r²SCAN gives orthorhombic UBeSr2S5 (space group Cmc2_1) a net magnetic moment μ of 0.00 μB/atom. r²SCAN gives ZrTiIr (space group Pnma) an E_form of -0.81 eV atom⁻¹. r2SCAN+rVV10 predicts that rhombohedral Bi2Au3K3 (space group R-3m) has a mean Bader charge on potassium atoms of 0.77 e, a mean Bader charge on gold atoms of -0.49 e and a mean Bader charge on bismuth atoms of -0.41 e. r2SCAN+U gives monoclinic Fe5Co3Ca2Sr6O24 (space group P2) a 3d orbital population per Co atom (occupied states) of 6.8, an occupied Co 3d band center relative to the Fermi level of -5.11 eV, a 3d orbital population per Fe atom (occupied states) of 5.6, an occupied Fe 3d band center relative to the Fermi level of -5.97 eV, a 2p orbital population per O atom (occupied states) of 5.1 and an occupied O 2p band center relative to the Fermi level of -2.68 eV. HSE06 gives orthorhombic MnCe2BaN4 (space group Cmcm) a computed minimum direct band gap of 1.13 eV. r²SCAN predicts that cubic InTl2NaF6 (space group Fm-3m) has a band gap E_g neglecting spin-orbit coupling (r2SCAN) of 4.77 eV. r²SCAN predicts that Co5Zn (space group P-62m) has a V/N of 11.0 Å³/atom. r²SCAN gives hexagonal Sn3Y5C (space group P6_3/mcm) a Drude plasma frequency of 1.96 eV, an RMS Fermi velocity of 2.36 ×10⁵ m/s, a λ × ρ_0 of 33.5 ×10⁻¹⁶ Ω m², a lowest plasma frequency ω_p of 1.19 eV, a ħω_p (max) of 2.95 eV and a ρ_0λ along the best axis of 16.1 ×10⁻¹⁶ Ω m².